Formula & Case & Theory & Remark & Isotropic ⁶⁹Ga hyperfine coupling a [MHz] & Axial ⁶⁹Ga hyperfine coupling b (A∥ = a + 2b) [MHz] \\
\hline
GaN & F-vacancy pair ($\mathrm{F_{i}}$–$\mathrm{V_{Ga}}$), charge -1, spin 1/2, about C1 symmetry, nucleus: Ga with 4 N at 1.93 to 1.95 Å, 1.93 Å from the atom with the most spin & hybrid DFT (HSE06) & the isotropic part lacks core polarization & -96.3 & 3.31 \\